We ran hybrid DFT (HSE06) on a neutral Au-on-K antisite in RbKAuSb [P21/m] (32-atom cell, from the pure elements) (remark: doubtful: it includes the strain energy of another functional's geometry) and found that its formation energy is 0.75 eV.
When the (10-10) surface of LiInSe2 [R-3m] (5.6 Å film) is calculated with hybrid DFT (HSE06), the calculated minimum direct band gap is 1.449 eV. Experiment gives bulk LiInSe2 (Pna21) a band gap of 2.86 eV.
When Al$_5$Ga$_2$N$_7$ [C2/m, monoclinic] is calculated with DFT (LDA) (remark: doubtful), the harmonic average of the effective mass of holes over crystal directions is 0.797 m₀.
We ran hybrid DFT (HSE06) on cadmium at the gallium position ($\mathrm{Cd_{Ga}}$) (site 1 of 2) in AlGa$_2$In$_3$N$_6$ [R3, rhombohedral] (1 in 4) and found that its calculated ε(lowest unoccupied) − ε(highest occupied) is 0.000 eV.
We ran DFT (r2SCAN) on a neutral aluminum monovacancy ($\mathrm{V_{Al}}$) (next to 4 Al, 4 Cu and 4 Mn) in Al$_4$CuMn$_3$ [P4/mmm, tetragonal] (32-atom cell) and found that its average outward displacement of the defect's nearest neighbors is -0.043 angstrom and its greatest distance moved by any host atom is 0.100 angstrom.
When a neutral chlorine monovacancy ($\mathrm{V_{Cl}}$) in MnTlCs$_2$Cl$_6$ [Fm-3m, cubic] (40-atom cell, from the pure elements) is calculated with DFT (PBEsol), the formation energy is 1.35 eV.
We ran hybrid DFT (HSE06) on CuAg$_5$ [Amm2, orthorhombic] and found that its volume is 16.9 Å³/atom.
We ran DFT (r2SCAN) on a neutral Cs-on-Sr antisite in CsSrF3 [P4/mbm] (40-atom cell, from the pure elements) and found that its formation energy is 7.84 eV.
We ran optB88-vdW on lead at the tantalum position ($\mathrm{Pb_{Ta}}$) in Mo$_2$WTa$_2$Si$_3$ [C2/c, monoclinic] (1 in 8) and found that its DOS within ~0.4 eV of E$_F$ is 0.549 states/eV per atom.
We ran DFT (PBEsol) on tantalum at the niobium position ($\mathrm{Ta_{Nb}}$) in PtNbSi [Pnma, orthorhombic] (1 in 8) and found that its DOS within ~0.4 eV of E$_F$ is 0.569 states/eV per atom.
We ran DFT (r2SCAN) on the Zn$_2$IrSr(10-10) surface [P6$_3$/mmc, hexagonal] (3.7 Å film) and found that its average nearest-neighbor distance is 2.649 angstrom, its z$_{max}$ − z$_{min}$ of the slab's atomic positions is 2.625 angstrom and its minimum distance between any two atoms is 2.528 angstrom.
When AuAsO$_4$ [I-4, tetragonal] is calculated with TASK, the calculated widest band gap in the vicinity of the Fermi level is 2.581 eV and the calculated ε(lowest unoccupied) − ε(highest occupied) is 2.581 eV.
We ran DFT (PBEsol) on nickel at the palladium position ($\mathrm{Ni_{Pd}}$) in Al$_4$Pd$_4$Ca$_3$ [I-42m, tetragonal] (1 in 12) and found that its substitutional energy is 0.99 eV.
We ran hybrid DFT (HSE06) on Al$_2$In$_2$PAs$_3$ [P3m1, trigonal] and found that its calculated minimum direct band gap is 1.374 eV.
When antimony at the sulfur position ($\mathrm{Sb_{S}}$) (site 5 of 6) in anorpiment (As$_2$S$_3$) [P-1, triclinic] (1 in 24) is calculated with DFT (LDA) (remark: doubtful: it includes the strain energy of another functional's geometry), the substitutional energy is 1.58 eV.
We ran WC on As substituting for O (site 3 of 3) in Ba2WO3F4 [Cc] (1 in 12) and found that its calculated ε(lowest unoccupied) − ε(highest occupied) is 0.781 eV.